Calculated properties

Calculations on gaseous pyrazine with binary-encounter-Bethe (BEB) theory on Hartree-Fock orbitals with an ωB97M-V threshold (remark: not checked against measurements) yield an electron collisional ionisation rate coefficient in a Maxwellian plasma with kT_e = 2 eV of 2.8e-16 m³/s, an electron collisional ionisation rate coefficient in a Maxwellian plasma with kT_e = 3 eV of 2.2e-15 m³/s and an electron collisional ionisation rate coefficient in a Maxwellian plasma with kT_e = 5 eV of 1.4e-14 m³/s.
With binary-encounter-Bethe (BEB) theory on Hartree-Fock orbitals with an ωB97M-V threshold, we obtain for gaseous NiFCl (name: chlorofluoronickel) (remark: not checked against measurements) an electron collisional ionisation rate coefficient in a Maxwellian plasma with kT_e = 2 eV of 6.2e-17 m³/s.
With binary-encounter-Bethe (BEB) theory on G0W0 levels//ωB97X-D3(BJ), we obtain for gaseous Rh(CO)(NH3) (name: ammine(carbonyl)rhodium) (remark: not checked against measurements) an electron collisional ionisation rate coefficient in a Maxwellian plasma with kT_e = 2 eV of 1.5e-15 m³/s, an electron collisional ionisation rate coefficient in a Maxwellian plasma with kT_e = 3 eV of 7.2e-15 m³/s, an electron collisional ionisation rate coefficient in a Maxwellian plasma with kT_e = 5 eV of 3.1e-14 m³/s and an electron collisional ionisation rate coefficient in a Maxwellian plasma with kT_e = 10 eV of 1.2e-13 m³/s.
With binary-encounter-Bethe (BEB) theory on G0W0 levels//ωB97X-D3(BJ), we obtain for gaseous Si(O)MeF (name: fluoro(methyl)oxosilicon) (remark: not checked against measurements) an electron collisional ionisation rate coefficient in a Maxwellian plasma with kT_e = 2 eV of 9.3e-17 m³/s, an electron collisional ionisation rate coefficient in a Maxwellian plasma with kT_e = 3 eV of 9.8e-16 m³/s, an electron collisional ionisation rate coefficient in a Maxwellian plasma with kT_e = 5 eV of 7.8e-15 m³/s and an electron collisional ionisation rate coefficient in a Maxwellian plasma with kT_e = 10 eV of 4.8e-14 m³/s.